Calculated properties

Within DFT-r2SCAN, K diffusion via vacancies in Ru-Al compound Ru2Al3 in No. 139 (replacing ruthenium, with a ruthenium-site vacancy as its partner) is found to have a local magnetic moment on K in the most stable configuration of 0 μ_B, a relaxation volume Ω_rel of the lowest-energy state of 13.6 Å³ and a shortest K–Al interatomic distance in the most stable configuration of 2.61 angstrom.

Ti:HfO2 in the antipolar Pbca phase, 12.5 cation% Ti (+2% biaxial strain relative to the polar phase's (001) plane, lowest-energy orientation for this phase, one Hf28Ti4O64 SQS cell) was studied in HSE06 on r2SCAN+rVV10 geometries (remark: not checked against measurements), where its energy of the highest filled state with respect to the polar Pca2_1 film's, with the anions as the alignment reference equals -0.01 eV and its CBM position referenced to the CBM of the polar Pca21 film, using anion alignment equals -0.13 eV.

Within ωB97M-V/SMD//B3LYP-D4, OH⁻-induced Ge-H bond rupture in the GeH2(GeH3)-H germanium cluster, with N(CH3)4⁺, in water (3 extra explicit H2O, preassociated etchant at 1 mol/L, alternative to the lowest path found, direct route, no adduct) (remark: this method missed its lab check; ωB97M-V's barriers for Ge and SiGe are far above those from measured etch rates) is found to have a largest free energy barrier at 25 °C measured from the reactants or any preceding minimum of 126.0 kJ mol⁻¹.

Within DFT-HSE06, a Na–Ge defect pair (Na_i–Ge_Si) in alpha-quartz silicon dioxide in No. 154 (charge 0, spin 1/2, about C1 symmetry, nucleus: O with 1 Si at 1.59 Å and 1 Ge at 1.82 Å, 1.82 Å from the atom with the most spin) (remark: this charge is never the stable one; the sign means little, as η is near 1) is found to have a ¹⁷O C_Q of -4.43 MHz and an asymmetry parameter of the electric-field-gradient (EFG) tensor of 0.90.

A surface In atom (bonded to 5 O, and to F of the adsorbate; 1.4 Å below the adsorbate-free surface's top heavy atom; one of 2 alike) beside reacted MoF6 (split into F5MoO (with O from the slab, on In) and F (on In)) on In2O3(111) (bixbyite, hydroxylated, bridging OH: 3.4 nm⁻²) (surface coverage 0.56 nm⁻²) was studied in HSE06 ΔSCF on r2SCAN+rVV10 geometries (remark: its lab check passed, but had no case like this; other products may be lower), where its In 3d5/2 BE shift from the substrate signal equals 0.56 eV.

Within r2SCAN on HSE06 geometries, Sr on Hf's site next to Ta on Hf's site in monoclinic HfO2 in P21/c (charge -2, spin 1/2, about C1 symmetry, nucleus: Ta with 7 O at 1.94 to 2.29 Å, part of the defect and with the most spin) (remark: transition-metal guests' couplings missed their lab check; the orbital term is left out, and may be large; the isotropic part lacks core polarization; in a test radical the isotropic part was over 25% off the all-electron value) is found to have an axial component b of the ¹⁸¹Ta hyperfine tensor (A∥ = A_iso + 2b) of -58.6 MHz.

The reaction La-O + NH3 → La-NH2 + H-O of one molecule with one La-O bond in La2Si2O7 in the amorphous state (single reaction site picked for a low TS: breaking bond 2.36 Å, first shell of attacked La 7 O, first shell of leaving O 3 La, angles to the bond at leaving atom 109° and 110°) was studied in r2SCAN+rVV10 (remark: this method missed its lab check on reaction energies; a learned potential made the glass; other bonds change too; the search is unsure in glasses with a metal; the attacked bond doesn't fully break), where its energy of the product minus that of the free molecule plus the empty glass equals -0.49 eV.

Within r2SCAN+rVV10, the band of the symmetric Ru-O stretch of OH bonded to three Ru (one mode per cell) at the reacting site after the step H2O → OH* + H* (H2O dissociates at a bond to H) on bare Ru(0001) (1.0 nm² cell) (remark: such values missed their lab check in r2SCAN+rVV10; the product may have lower forms) is found to have a vibrational frequency in the harmonic approximation of 444 cm^-1 and a harmonic wavenumber after deuteration (H → D) of 432 cm^-1.

An In atom (bonded to 5 O; to 6 O without the defect; 1.85 Å from the defect) at an O vacancy (charge 0; the missing O was bonded to 4 In; nearest metals In at 1.8 Å, In at 1.9 Å, In at 1.9 Å, In at 3.6 Å and In at 3.7 Å) in amorphous In-Ga-Zn oxide (In:Ga:Zn = 5:1:3) was studied in HSE06 on r2SCAN geometries (remark: such values missed their lab check, which had only other elements; a learned potential made the glass), where its C_Q(¹¹⁵In) equals -249 MHz.

An O atom (bonded to 2 In and 1 Ga; 3.87 Å from the defect) at interstitial H (charge +1; as a hydroxyl; nearest metals Ga at 2.2 Å, Ga at 2.4 Å, Ga at 2.7 Å, Ga at 2.7 Å and Ga at 2.8 Å) in indium gallium oxide (amorphous, 1 In per 2 Ga) was studied in HSE06 on r2SCAN geometries (remark: such values missed their lab check; a learned potential made the glass; includes a lasting rearrangement of the glass), where its ¹⁷O quadrupolar coupling constant C_Q equals 3.83 MHz.

Within DFT-r2SCAN, a H–W defect pair (H_i–W_Hf) in HfZrO4 (hafnium zirconate) in No. 7 (total magnetic moment 2 μB for q = -1 and 1 μB for q = -2, metastable configuration at q = -1) (remark: the host also self-traps holes; such values missed their lab check) is found to have an emission FWHM at 0 K for hole capture in charge state -2 of 0.46 eV.

Ge on Si's site near the interface of pseudomorphic Si0.5Ge0.5 on Si(001) (3.4 Å into Si from interface 1, 4-fold Si-coordinated site) was studied in DFT-HSE06 (remark: one site in one model), where its net spin polarization N↑ − N↓ in charge state 0 equals 0.00 μ_B, its d_min of the Ge atom (bond to Si, q = 0) equals 2.391 angstrom and its IAO-based partial atomic charge on Ge at total charge 0 equals -0.09 e.

The nearest metal to an H on metal at an O vacancy holding two H (charge +2) in amorphous phase of In-Ga-Zn-O with 1:3:6 cation stoichiometry was studied in LAK ΔSCF on r2SCAN geometries (remark: not checked against measurements; a learned potential made the glass; without the cell's charged background, about 0.2 eV higher per unit of positive charge; some sites aren't minima in HSE06; some sites include a lasting rearrangement of the glass), where its Ga 2p BE shift vs. the defect-free film's Ga mean (average of 6 Ga sites) equals 0.41 eV, its min. ΔBE(Ga 2p) (6 Ga sites, vs. mean Ga BE of the defect-free film) equals 0.13 eV and its ΔBE(Ga 2p) relative to the Ga mean in the defect-free film (max of 6 Ga sites) equals 0.65 eV.

Within HSE06 on r2SCAN geometries, an O atom (bonded to 1 In and 2 Ga; 3.85 Å from the defect) at an O vacancy (charge 0; the missing O was bonded to 2 In, 1 Ga and 1 Zn; nearest metals In at 1.9 Å, Ga at 2.2 Å, Zn at 2.4 Å, In at 2.8 Å and Ga at 3.5 Å) in amorphous phase of In-Ga-Zn-O with 2:3:1 cation stoichiometry (remark: such values missed their lab check; a learned potential made the glass) is found to have a ¹⁷O quadrupolar coupling constant C_Q of 5.58 MHz.

the reaction Pt(CH3)2(CO)2(g) + 7/2 O2(g) → Pt(s) + 2 CO2(g) + 2 CO(g) + 3 H2O(g) was studied in RPBE//rev-vdW-DF2 (remark: this method missed its lab check, putting depositions too far uphill), where its reaction energy without zero-point or thermal corrections equals -13.18 eV, its free energy change of the reaction at 200 °C, 1 bar of each gas equals -14.57 eV, its free energy change of the reaction at 300 °C, 1 bar of each gas equals -14.87 eV and its free energy change of the reaction at 400 °C, 1 bar of each gas equals -15.15 eV.

A Mg–Mg defect pair (Mg_Al–Mg_Al) in alpha-aluminium oxide (charge 0, spin 1, about Ci symmetry, nucleus: Al with 6 O at 1.83 to 1.98 Å, 1.96 Å from the atom with the most spin, mean of 2 alike) was studied in PBEsol on HSE06 geometries (remark: the isotropic part lacks core polarization), where its ²⁷Al isotropic hyperfine coupling constant equals -5.42 MHz and its ²⁷Al dipolar hyperfine coupling b (A_∥ = a_iso + 2b) equals 0.28 MHz.